Calculated properties

TiTe2 (P63mc) by r²SCAN+D3(BJ) => E_form -0.82 eV/atom; vs experimental value: TiTe2 (P-3m1): formation enthalpy = -50.9 kcal/mol
TaRh8 (I4/mmm) by N12 (remark: doubtful: it includes the strain energy of another functional's geometry) => E_form -0.24 eV/atom
CoAgAl2 (P-3m1) by GAM (remark: doubtful: it includes the strain energy of another functional's geometry) => E_form -0.07 eV/atom
Rb3TlLa2In2O8 (C2/m) by MACE-MPA-0 (machine-learned potential) => E_form -2.04 eV/atom
SnPtTa4S12 (P-1) by HSE06+D3(BJ) (remark: doubtful: it includes the strain energy of another functional's geometry) => E_form -0.98 eV/atom
SnPt3S8 (P2/m) by r²SCAN (remark: doubtful: it includes the strain energy of another functional's geometry) => E_form -0.49 eV/atom
Pt2AuCu5 (I4/mmm) by GGA-PBEsol => E_form -0.10 eV/atom
Mo3S2Se4 (Cm), 2D form, 1L by r²SCAN (remark: doubtful: it includes the strain energy of another functional's geometry) => E_form -0.81 eV/atom
Si2Te3 (P-31m) by r²SCAN+rVV10 => E_form 0.01 eV/atom; vs experimental value: Si2Te3 (P-31c): formation enthalpy = -18.3 kcal/mol (mass spectrometry of vapour)
AgTeF6 (Fm-3m) by GGA-PBEsol => E_form -1.75 eV/atom
La6GeSe5 (C2/m) by HSE06 (remark: doubtful: it includes the strain energy of another functional's geometry) => E_form -2.06 eV/atom
HfCoPt2 (P4/mmm) by GGA-PBEsol => E_form -0.86 eV/atom